Simulation summary

When K₂GaF₅ (space group P4/mmm) is calculated with PBEsol, the c33 is 110.1 GPa, the c44 is 6.31 GPa, the ν (Hill average) is 0.302, the polycrystalline longitudinal sound velocity is 3.730 km s⁻¹, the transverse elastic wave velocity in the polycrystal is 1.988 km s⁻¹ and the Debye temperature (elastic) is 257.0 K.
When LaCoIrGe₂ (space group I4̄m2) is calculated with PBEsol, the c33 is 184.0 GPa, the c44 is 90.09 GPa, the ν (Hill average) is 0.265, the polycrystalline longitudinal sound velocity is 4.821 km s⁻¹, the transverse elastic wave velocity in the polycrystal is 2.726 km s⁻¹ and the Debye temperature (elastic) is 347.6 K.
When Ni₄Bi₃PTe₄ (space group P3m1) is calculated with rVV10, the c33 is 52.99 GPa, the c44 is 12.59 GPa, the highest Γ-point phonon frequency of the simulation cell is 272.6 1/cm, the energy relative to the composition-weighted average of NiPTe and NiBiTe in their P3m1 forms is 2.424 meV atom⁻¹, the ν (Hill average) is 0.337 and the polycrystalline longitudinal sound velocity is 2.926 km s⁻¹.
When Rb₂LiIrCl₆ (space group I4/m) is calculated with PBEsol, the c33 is 31.03 GPa, the c44 is 11.42 GPa, the ν (Hill average) is 0.346, the polycrystalline longitudinal sound velocity is 3.109 km s⁻¹, the transverse elastic wave velocity in the polycrystal is 1.509 km s⁻¹ and the Debye temperature (elastic) is 176.0 K.
We ran PBEsol on CoSnO₂ (space group P6₃/mmc) and found that its c33 is 315.7 GPa, its c44 is 31.15 GPa, its ν (Hill average) is 0.335, its polycrystalline longitudinal sound velocity is 5.819 km s⁻¹, its transverse elastic wave velocity in the polycrystal is 2.899 km s⁻¹ and its Debye temperature (elastic) is 421.8 K.
We ran PBEsol on NiAg₂Sn₂ (space group P6̄m2) and found that its c33 is 179.6 GPa, its c44 is 34.92 GPa, its ν (Hill average) is 0.332, its polycrystalline longitudinal sound velocity is 4.114 km s⁻¹, its transverse elastic wave velocity in the polycrystal is 2.064 km s⁻¹ and its Debye temperature (elastic) is 260.1 K.
We ran PBEsol+D3 on RbInO₂ (space group R3̄m) and found that its c33 is 171.7 GPa, its c44 is 43.25 GPa, its ν (Hill average) is 0.269, its polycrystalline longitudinal sound velocity is 5.030 km s⁻¹, its transverse elastic wave velocity in the polycrystal is 2.826 km s⁻¹ and its Debye temperature (elastic) is 377.7 K.
When IrNiSn₄ (space group P4/mmm) is calculated with PBEsol, the c33 is 178.3 GPa, the c44 is 43.05 GPa, the Drude plasma energy ħω_p averaged over directions is 4.994 eV, the ωp (basal plane) is 5.193 eV, the c-axis Drude plasma frequency is 4.568 eV and the directionally averaged resistivity–mean free path product is 16.61 10⁻¹⁶ Ω m².
When BaZnGaSi₂ (space group I4̄m2) is calculated with PBEsol, the c33 is 119.8 GPa, the c44 is 57.40 GPa, the Drude plasma energy ħω_p averaged over directions is 4.505 eV, the ωp (basal plane) is 5.225 eV, the c-axis Drude plasma frequency is 2.507 eV and the directionally averaged resistivity–mean free path product is 22.53 10⁻¹⁶ Ω m².
We ran rVV10 on TiMo₃S₅Se₃ (space group P3m1) and found that its c33 is 57.42 GPa, its c44 is 14.55 GPa and its ν (Hill average) is 0.236.
We ran r2SCAN on YScP₂ (space group R3̄m) and found that its c33 is 167.4 GPa, its c44 is 77.01 GPa, its ν (Hill average) is 0.219, its polycrystalline longitudinal sound velocity is 6.857 km s⁻¹, its transverse elastic wave velocity in the polycrystal is 4.113 km s⁻¹ and its Debye temperature (elastic) is 492.1 K.
We ran PBEsol on HgHfF₆ (space group R3̄) and found that its c33 is 20.63 GPa, its c44 is 10.84 GPa, its transverse elastic wave velocity in the polycrystal is 1.138 km s⁻¹ and its Debye temperature (elastic) is 139.2 K.
We ran PBEsol on CsBaSb (space group P4/nmm) and found that its c33 is 25.98 GPa, its c44 is 4.51 GPa, its ν (Hill average) is 0.324, its polycrystalline longitudinal sound velocity is 2.414 km s⁻¹, its transverse elastic wave velocity in the polycrystal is 1.232 km s⁻¹ and its Debye temperature (elastic) is 110.3 K.
When Ca₂SeH₂ (space group I4/mmm) is calculated with BEEF-vdW, the c33 is 85.24 GPa, the c44 is 14.29 GPa, the ν (Hill average) is 0.270, the polycrystalline longitudinal sound velocity is 5.017 km s⁻¹, the transverse elastic wave velocity in the polycrystal is 2.816 km s⁻¹ and the Debye temperature (elastic) is 359.4 K.
We ran HSE06 on NbPdGe (space group P6₃/mmc) and found that its c33 is 282.0 GPa, its c44 is 57.43 GPa, its ν (Hill average) is 0.347, its polycrystalline longitudinal sound velocity is 5.426 km s⁻¹, its transverse elastic wave velocity in the polycrystal is 2.623 km s⁻¹ and its Debye temperature (elastic) is 350.6 K.
When RbZnAs (space group P6̄m2) is calculated with LDA, the c33 is 66.01 GPa, the c44 is 20.84 GPa, the ν (Hill average) is 0.230, the polycrystalline longitudinal sound velocity is 4.161 km s⁻¹, the transverse elastic wave velocity in the polycrystal is 2.463 km s⁻¹ and the Debye temperature (elastic) is 271.4 K.
We ran vdW-DF2 on Mg₂HgI₄ (space group R3̄m) and found that its c33 is 14.99 GPa, its c44 is 3.13 GPa and its ν (Hill average) is 0.286.
When Cr₆S (space group P3̄1m) is calculated with HSE06, the c33 is 283.7 GPa, the c44 is 95.00 GPa, the ν (Hill average) is 0.408, the polycrystalline longitudinal sound velocity is 6.591 km s⁻¹, the transverse elastic wave velocity in the polycrystal is 2.600 km s⁻¹ and the Debye temperature (elastic) is 385.3 K.
We ran PBEsol on V6Mo (space group R-3) and found that its c33 is 276.9 GPa, its c44 is 70.59 GPa, its ν (Hill average) is 0.386, its polycrystalline longitudinal sound velocity is 6.233 km s⁻¹, its transverse elastic wave velocity in the polycrystal is 2.690 km s⁻¹ and its Debye temperature (elastic) is 382.2 K.
We ran PBEsol on FrKCl2 (space group R-3m) and found that its c33 is 23.89 GPa, its c44 is 12.11 GPa, its ν (Hill average) is 0.290, its polycrystalline longitudinal sound velocity is 2.607 km s⁻¹, its transverse elastic wave velocity in the polycrystal is 1.417 km s⁻¹ and its Debye temperature (elastic) is 141.8 K.
We ran PBEsol on HfZrInN (space group P3̄m1) and found that its c33 is 246.0 GPa, its c44 is 98.37 GPa, its ν (Hill average) is 0.250, its polycrystalline longitudinal sound velocity is 5.241 km s⁻¹, its transverse elastic wave velocity in the polycrystal is 3.027 km s⁻¹ and its Debye temperature (elastic) is 391.2 K.
We ran PBEsol on Mo₄B₂SnGe (space group P6̄m2) and found that its c33 is 323.0 GPa, its c44 is 123.8 GPa, its ν (Hill average) is 0.295, its polycrystalline longitudinal sound velocity is 6.166 km s⁻¹, its transverse elastic wave velocity in the polycrystal is 3.325 km s⁻¹ and its Debye temperature (elastic) is 458.3 K.
When CaNiZnAl₂ (space group I4mm) is calculated with PBEsol, the c33 is 114.0 GPa, the c44 is 39.89 GPa, the ν (Hill average) is 0.318, the polycrystalline longitudinal sound velocity is 5.398 km s⁻¹, the transverse elastic wave velocity in the polycrystal is 2.790 km s⁻¹ and the Debye temperature (elastic) is 357.3 K.
We ran r2SCAN on Mn₃PtN (space group P4̄m2) and found that its c33 is 253.5 GPa, its c44 is 87.87 GPa, its maximum spin magnetic moment on a single atom is 3.459 μ_B, its ν (Hill average) is 0.261, its polycrystalline longitudinal sound velocity is 4.901 km s⁻¹ and its transverse elastic wave velocity in the polycrystal is 2.786 km s⁻¹.